DFT results

* CuHfPd2 (space group No. 59), (100) surface plane, slab thickness = 4.5 Å: DFT (r2SCAN) E_surf 1.60 J/m^2
* V2Ru (space group P-3m1), (0001) surface, 13.3 Å film: PET-OMat-S (machine-learned potential) E_surf 2.75 J/m^2
* ordered In0.2Al0.8Sb (space group No. 82), (100) surface plane, slab thickness = 14.8 Å: hybrid DFT (HSE06) (remark: doubtful: it includes the strain energy of another functional's geometry) E_surf 0.95 J/m^2
* FeMnSn4 (space group No. 97), (100) surface plane, slab thickness = 6.5 Å: hybrid DFT (HSE06) (remark: doubtful: it includes the strain energy of another functional's geometry) E_surf 0.91 J/m^2
* Mg5P4Sr (space group No. 164), (11-20) surface plane, slab thickness = 8.4 Å: DFT (LDA) (remark: doubtful: it includes the strain energy of another functional's geometry) E_surf 0.97 J/m^2
* BaInP (space group No. 62), (100) surface plane, slab thickness = 15.2 Å: r2SCAN+SOC (remark: doubtful: it includes the strain energy of another functional's geometry) E_surf 0.81 J/m^2
* rocksalt DyS, (110) surface plane, slab thickness = 3.9 Å: DFT (PBEsol) (remark: not the ground state) E_surf 1.13 J/m^2
* SeTe2Zn3 (space group No. 9), (010) surface plane, slab thickness = 18.8 Å: hybrid DFT (HSE06) E_surf 0.31 J/m^2
* RhPt8Al2 (space group C2/m), (100) surface, 13.3 Å film: HSE12s (remark: doubtful: it includes the strain energy of another functional's geometry) E_surf 2.08 J/m^2
* ordered LaTe0.75S0.25 (space group No. 166), (11-20) surface plane, slab thickness = 8.7 Å: r2SCAN+rVV10 (remark: doubtful: it includes the strain energy of another functional's geometry) E_surf 0.96 J/m^2
* AsB2P (space group No. 122), (110) surface plane, slab thickness = 6.6 Å: HISS (remark: doubtful: it includes the strain energy of another functional's geometry) E_surf 1.98 J/m^2
* Ti2Pd2GaBi (space group I-42d), (110) surface, 4.3 Å film: PET-OMat-S (machine-learned potential) E_surf 1.13 J/m^2
* CsAcS2 (space group R-3m), (11-20) surface, 4.4 Å film: r2SCAN+rVV10 E_surf 0.60 J/m^2
* ordered Mg0.5Cd0.5Te (space group No. 8), (010) surface plane, slab thickness = 6.9 Å: DFT (r2SCAN) E_surf 0.35 J/m^2
* Si6TaVW (space group No. 42), (110) surface plane, slab thickness = 7.9 Å: DFT (r2SCAN) E_surf 2.40 J/m^2
* NiPo (space group P63/mmc), (10-10) surface, 10.8 Å film: DFT (LDA) E_surf 0.86 J/m^2
* Ga5PAs3Sb (space group R3m), (11-20) surface, 4.0 Å film: WC (remark: doubtful: it includes the strain energy of another functional's geometry) E_surf 0.53 J/m^2
* Mg2O8Si3 (space group No. 12), (110) surface plane, slab thickness = 14.2 Å: r2SCAN-L (remark: doubtful: it includes the strain energy of another functional's geometry) E_surf 1.35 J/m^2
* AlCu2 (space group No. 63), (001) surface plane, slab thickness = 10.6 Å: DFT (LDA) (remark: doubtful: it includes the strain energy of another functional's geometry) E_surf 1.49 J/m^2
* ILaNiO6 (space group No. 149), (11-20) surface plane, slab thickness = 7.8 Å: DFT (PBEsol) E_surf 0.81 J/m^2
* Al7Zn2 (space group No. 162), (10-10) surface plane, slab thickness = 12.7 Å: MACE-MPA-0 (machine-learned potential) E_surf 0.80 J/m^2
* B2PbSe4 (space group No. 97), (100) surface plane, slab thickness = 14.8 Å: DFT (r2SCAN) E_surf 0.24 J/m^2
* AlCr5 (space group No. 123), (110) surface plane, slab thickness = 4.1 Å: DFT (r2SCAN) (remark: doubtful) E_surf 2.22 J/m^2
* In2Se6Ti3 (space group No. 12), (010) surface plane, slab thickness = 16.0 Å: MACE-MPA-0 (machine-learned potential) E_surf 0.46 J/m^2
* Al3Zr2 (space group No. 83), (110) surface plane, slab thickness = 18.7 Å: DFT (r2SCAN) E_surf 2.20 J/m^2
* Pd2Te (space group No. 139), (001) surface plane, slab thickness = 12.3 Å: r2SCAN+rVV10 E_surf 1.45 J/m^2
* MoRh2Ti3 (space group No. 123), (110) surface plane, slab thickness = 4.4 Å: vdW-DF3-opt1 (remark: doubtful: it includes the strain energy of another functional's geometry) E_surf 2.34 J/m^2
* Ce2MgNi2 (space group No. 127), (100) surface plane, slab thickness = 7.4 Å: PET-OMat-S (machine-learned potential) E_surf 0.60 J/m^2
* V2SiN2S2 (space group P-6m2), (11-20) surface, 7.5 Å film: DFT (r2SCAN) E_surf 1.49 J/m^2
* In8Sn3 (space group No. 12), (110) surface plane, slab thickness = 4.3 Å: PET-OMat-S (machine-learned potential) E_surf 0.40 J/m^2
* Ba2HgSbBi (space group Cmc21), (100) surface, 7.4 Å film: WC (remark: doubtful: it includes the strain energy of another functional's geometry) E_surf 0.59 J/m^2
* Al3CoLa3Sn2 (space group No. 189), (10-10) surface plane, slab thickness = 6.4 Å: hybrid DFT (HSE06) (remark: doubtful: it includes the strain energy of another functional's geometry) E_surf 0.94 J/m^2